Simulation summary

Compound & Symmetry & Case & Functional & Result \\
\hline
La2S2HF & Pmmn & - & r2SCAN meta-GGA & total energy with respect to the P-6m2-ordered phase -3.535 meV per atom \\
TaCo & P4/mmm & on the lattice of TaPd & SevenNet-l3i5 (machine-learned potential) & bulk modulus B0 97 GPa \\